Calculated properties

Task: estimate the r²SCAN result for magnesium beryllium selenide (MgBe₂Se₃) [Cmc2₁, no. 36].
Answer: magnetization M 0.00 μB per atom

Q: What does HSE06 give for thallium indium gallium telluride (TlIn₂GaTe₄) [I222, no. 23]?
A: The magnetization M is 0.00 μB per atom.

Task: estimate the r²SCAN result for intermetallic LaMg₁₁Cd [C2/m, no. 12].
Answer: magnetization M 0.00 μB per atom

Task: estimate the r²SCAN result for ordered Hg₀.₂₅Zn₀.₇₅Te [I4̄2m, no. 121].
Answer: magnetization M 0.00 μB per atom

Task: estimate the r²SCAN result for silver hafnium fluoride (Ag₂HfF₆) [P6̄2m, no. 189].
Answer: magnetization M 0.00 μB per atom

Q: What does HSE06 give for lead zirconium titanium oxide (Pb₈ZrTi₇O₂₄) [Pm3̄m, no. 221]?
A: The magnetization M is 0.00 μB per atom.

Q: What does r2SCAN+rVV10 give for RaCu [P63/mmc]?
A: The magnetization M is 0.00 μB per atom.

Q: What does r2SCAN+rVV10 give for intermetallic MgCuAl₃ [Pmma, no. 51]?
A: The magnetization M is 0.00 μB per atom.

Q: What does PBEsol give for PdAs2O6 [P-31m]?
A: The magnetization M is 0.00 μB per atom.

Q: What does PBEsol give for intermetallic TiTa₄W₃ [Pmmm, no. 47]?
A: The magnetization M is 0.00 μB per atom.

Q: What does HSE06+D3 give for Ag₂HgSnTeSe₃ [Cm, no. 8]?
A: The magnetization M is 0.00 μB per atom.

Task: estimate the rVV10 result for β-gallium(II) sulfide.
Answer: magnetization M 0.00 μB per atom

Task: estimate the r²SCAN result for tungsten indium boride (W₁₅InB₁₆) [C2, no. 5].
Answer: magnetization M 0.00 μB per atom

Task: estimate the r2SCAN+D4 result for niobium platinum sulfide (Nb₂PtS₇) [C2/m, no. 12].
Answer: magnetization M 0.00 μB per atom

Task: estimate the r²SCAN result for HfTaB2 [Amm2].
Answer: magnetization M 0.00 μB per atom

Q: What does r2SCAN+U give for NiMnSc2O6 [P21/c]?
A: The magnetization M is 0.50 μB per atom.